Calculated properties

Co(CO)3(NO)* → Co(CO)3* + NO* on Al/Co-terminated CoAl(110) with 17.6 Co/nm² preadsorbed, in-plane cell area 0.91 nm²
functional: optB88-vdW//rev-vdW-DF2
remark: the same calculation in rev-vdW-DF2 missed its lab check on clean surfaces' barriers; no saddle was found on the path
energy of the proposed path's top relative to the gas-phase reactant: -3.10 eV